| crystal | symmetry | system | theory | remark | equilibrium activation energy of diffusion by C vacancies, from its most stable site (Zr-rich) [eV] | equilibrium activation energy of diffusion by C vacancies, from its most stable site (C-rich) [eV] |
|---|---|---|---|---|---|---|
| ZrC | Fm-3m | solute Sn atoms, rich limits set by the pure elements or spontaneous vacancies, ignoring other compounds | DFT (r2SCAN) | this method missed its lab check | 3.00 | 6.30 |